{"compound": "YSc2GaC", "space_group": "P4/mmm", "method": "PBEsol", "density of states within about 0.2 eV of the Fermi energy [states/eV per atom]": 0.262, "Voigt–Reuss–Hill shear modulus [GPa]": 79.68, "E_VRH [GPa]": 188.4, "C11 [GPa]": 218.8, "C12 [GPa]": 51.56, "C13 [GPa]": 30.32}
{"compound": "monoclinic GeSi3", "space_group": "P2/m", "method": "r²SCAN", "average volume per atom [Å³/atom]": 20.7}
{"compound": "cubic Pb3P4", "space_group": "P-43m", "method": "PBEsol", "average volume per atom [Å³/atom]": 25.6}
{"compound": "HfV2Rh9", "space_group": "P-3m1", "system": "+1.6% biaxial strain in the (0001) plane", "method": "MACE-MPA-0 (machine-learned potential)", "strain energy [meV/atom]": 10.90, "average in-plane normal stress (+ tensile, − compressive) [GPa]": 7.263}
{"compound": "C54 TiGe2", "space_group": "Fddd", "system": "-0.5% uniaxial strain along [001]", "method": "LDA", "remark": "without LO-TO splitting", "maximum zone-center phonon frequency (no LO-TO splitting) [cm^-1]": 329}
{"compound": "trigonal TiSi4C5", "space_group": "P3m1", "method": "HSE06", "remark": "doubtful: it includes the strain energy of another functional's geometry", "formation energy from the elements [eV atom⁻¹]": -0.24}
{"compound": "orthorhombic Ba5P4", "space_group": "Cmce", "system": "+3% biaxial strain in the (001) plane, other dimensions held", "method": "AM05", "calculated smallest direct gap [eV]": 1.101}
{"compound": "rhombohedral FrOsF6", "space_group": "R-3m", "method": "MS-B86bl", "formation energy from the elements [eV atom⁻¹]": -1.97}